| Formula | Space group | Theory | DOS at the Fermi level [per eV per atom] |
|---|---|---|---|
| Li4Cd2Sn intermetallic | R-3m | r2SCAN | 0.22 |